DFT (PBEsol) run on tetragonal copper(II) aluminate [I4₁/amd] finished: density of states within about 0.4 eV of the Fermi energy = 0.487 states/eV per atom, spin polarization around the Fermi energy = -69.00 %, maximum spin magnetic moment on a single atom = 0.635 μB
rev-vdW-DF2 run on Zr4SnS8 [R-3m] finished: density of states within about 0.4 eV of the Fermi energy = 0.396 states/eV per atom
r2SCAN meta-GGA run on HfZr2CN2 [I4/mmm], Si substituting for C, 1 in 5 finished: density of states within about 0.4 eV of the Fermi energy = 0.265 states/eV per atom
DFT (PBEsol) run on tetragonal VCuGa₂ [P4/mmm], neutral Ga vacancy (Vac(Ga)), 32-site supercell finished: density of states within about 0.4 eV of the Fermi energy = 0.472 states/eV per atom
r2SCAN+SOC run on ZrNbMoIr [F-43m], neutral Nb-on-Zr antisite, 32-atom cell finished: density of states within about 0.4 eV of the Fermi energy = 0.478 states/eV per atom
HISS run on Ba2Ga7Sn [P-4m2], neutral Ga interstitial, 30-atom cell finished: density of states within about 0.4 eV of the Fermi energy = 0.215 states/eV per atom
SG4 run on Nb3B4 [C2/m], Zr substituting for Nb (7-fold site), 1 in 15 finished: density of states within about 0.4 eV of the Fermi energy = 0.291 states/eV per atom
r2SCAN+D3(BJ)-ATM run on monoclinic Ag₆Sn₅ [C2/c] finished: density of states within about 0.4 eV of the Fermi energy = 0.356 states/eV per atom
r2SCAN meta-GGA run on trigonal AuIn₂ [P31m], Pt on the Au site (Pt(Au)) (site 1 of 2), site fraction 1/9 finished: density of states within about 0.4 eV of the Fermi energy = 0.406 states/eV per atom
v2-sregTM run on trigonal HfNi₂As₂ [P3̄m1], Co on the Ni site (Co(Ni)), site fraction 1/12 finished: density of states within about 0.4 eV of the Fermi energy = 0.646 states/eV per atom
vdW-DF3-opt1 run on γ-Cu₉Al₄ finished: density of states within about 0.4 eV of the Fermi energy = 0.183 states/eV per atom
rVV10 run on TaNb2WS8 [P-6m2], neutral Ta vacancy, 48-atom cell finished: density of states within about 0.4 eV of the Fermi energy = 0.526 states/eV per atom
HSE06 hybrid DFT run on tetragonal FeAl₃Si₂ [I4cm], Mn on the Fe site (Mn(Fe)), site fraction 1/4 finished: density of states within about 0.4 eV of the Fermi energy = 0.191 states/eV per atom
AM05 run on orthorhombic PdSn₅ [Fmmm] finished: density of states within about 0.4 eV of the Fermi energy = 0.439 states/eV per atom
rSCAN run on hexagonal IrAl₃ [P6₃/mmc], Pd on the Ir site (Pd(Ir)), 25% Pd substitution finished: density of states within about 0.4 eV of the Fermi energy = 0.227 states/eV per atom
HSE06 hybrid DFT run on cubic ZrNbCo₄ [F4̄3m], W on the Zr site (W(Zr)), site fraction 1/4 finished: density of states within about 0.4 eV of the Fermi energy = 0.508 states/eV per atom, spin polarization around the Fermi energy = 35.45 %, net magnetic moment of the simulation cell (spin only) = 23.96 μB, maximum spin magnetic moment on a single atom = 1.894 μB